formula  system  method  remark  per-cell infrared absorption intensity for light polarized normal to the surface [km/mol]
α-cristobalite SiO2(101) with 4.9 single silanols per nm²  band of the bend of OH bonded to Hf and Si (one mode per cell) at the reacting site after the step O-HfI3* + H → O-HfI2* + HI (earlier: HfI4 binds at O-H and loses I as HI), 1.6 nm² cell  r2SCAN+rVV10  not checked against measurements; the product may have lower forms  110